SiO2(101) (α-cristobalite, single SiOH: 4.9 nm⁻²), surface O atom (bonded to Si, and to Hf of the adsorbate; 0.3 Å below the adsorbate-free surface's top heavy atom) beside the adsorbed product of the step O-Hf(C5H5)(NMe2)2* + H2S → O-Hf(C5H5)(NMe2)(SH)* + HNMe2 (earlier: HfCp(NMe2)3 binds at O-H and loses NMe2 as HNMe2), adsorbed at a surface density of 0.61 × 10¹⁴ per cm²; r2SCAN on r2SCAN+rVV10 geometries (remark: the product may have lower forms); ground-state Bader charge of O: -1.47 e; final-state partial charge on O from Bader analysis, including the charge of the core hole: -0.84 e
monoclinic HfO2 (space group P21/c), Sn on Hf's site next to interstitial H, charge +1; r²SCAN; Bader effective charge of an individual O atom at a distance of 4.7 Å from the defect center: -1.35 e; Bader effective charge of an individual O atom at a distance of 5.1 Å from the defect center: -1.34 e
α-Al2O3 (space group R-3c), Hf on Al's site, charge -1, atom: O with 3 Al at 1.85 to 1.99 Å and 1 Hf at 2.22 Å, 2.2 Å from the defect; r²SCAN; ground-state Bader charge of O: -1.62 e; Bader charge difference Δq of O (defective minus pristine crystal): 0.05 e
hydroxylated wurtzite ZnO(0001) (5.6 bridging OH/nm²), surface O atom (bonded to 2 H and Zn; donating 2 H bonds to O; 0.6 Å above the adsorbate-free surface's top heavy atom) beside reacted SiMe3Cl (split into C3H9Si (on O) and Cl (on Zn)), adsorbed at a surface density of 0.92 × 10¹⁴ per cm²; r2SCAN on r2SCAN+rVV10 geometries (remark: the slab has an unscreened polarization field; other products may be lower); ground-state Bader charge of O: -1.35 e; final-state partial charge on O from Bader analysis, including the charge of the core hole: -0.85 e